At the WC level, CdSc2Zr (P4/mmm) (+1.5% biaxial strain parallel to (001)) shows a computed VBM–CBM gap of 0.00 eV.
According to HSE06+D3, Ga7AlTe3Se5 (P3m1) has a computed VBM–CBM gap of 1.45 eV.
According to r²SCAN, Zr2FeIr2CoAl2 (P-4m2) (+1.5% uniaxial strain along [001], other dimensions held) (remark: doubtful) has a computed VBM–CBM gap of 0.00 eV.
At the HSE06 level, Ga4P2AsSb (P3m1) (-1.5% biaxial strain parallel to (0001)) shows a computed VBM–CBM gap of 0.44 eV.
At the RS-DDH level, HfTiMo2O10 (P-1) (uniaxial [001] strain of +2.4%, laterally clamped) shows a computed VBM–CBM gap of 4.28 eV.
According to PBE0, Mg2CuAlSe4 (I-4) (at 6 GPa) has a computed VBM–CBM gap of 3.79 eV.
According to PBEsol, Ga2Al2PSb3 (C2) has a computed VBM–CBM gap of 0.77 eV.
In experiments on unstrained AgGaS2 (I-42d), the band gap is 2.56 eV. At the HSE06 level, chalcopyrite AgGaS2 (I-42d) (+3.6% biaxial strain parallel to (100)) shows a computed VBM–CBM gap of 2.17 eV.
At the r²SCAN level, Mg6Zr3Sc5 (Amm2) (Amm2 configuration, 62% heteroatomic pairs) shows a computed VBM–CBM gap of 0.00 eV.
According to LDA, GeV2C2Sn (I-4m2) has a computed VBM–CBM gap of 0.00 eV.
According to rVV10, C6H14F2N2O10Sn2 (P-1) has a computed VBM–CBM gap of 2.86 eV.
At the GW (G0W0@HSE06) level, Sr2Ca2MgCdP4 (Cm) (+1% uniaxial strain along [100]) shows a computed VBM–CBM gap of 2.20 eV.